When CuCoTeO6 (Pc, no. 7) is calculated with r2SCAN+U, the elastic constant (C44) is 126 GPa, the elastic constant (C55) is 124 GPa, the elastic constant (C66) is 196 GPa, the elastic constant (C15) is 1.7 GPa, the elastic constant (C25) is 0.5 GPa and the elastic constant (C35) is 0.4 GPa. When Ca2Rh4IrB4 (Fmmm, no. 69) is calculated with DFT-r2SCAN, the elastic constant (C11) is 353 GPa, the elastic constant (C12) is 99.9 GPa, the elastic constant (C13) is 96.0 GPa, the elastic constant (C22) is 278 GPa, the elastic constant (C23) is 136 GPa and the elastic constant (C33) is 371 GPa. We ran DFT-r2SCAN on BaSr2Pt (Cc, no. 9) and found that its elastic constant (C11) is 29.9 GPa, its elastic constant (C12) is 8.9 GPa, its elastic constant (C13) is 11.9 GPa, its elastic constant (C22) is 28.5 GPa, its elastic constant (C23) is 12.5 GPa and its elastic constant (C33) is 39.8 GPa. When Hg2Ge2AsP3 (C2, no. 5) is calculated with DFT-r2SCAN, the elastic constant (C46) is -0.4 GPa.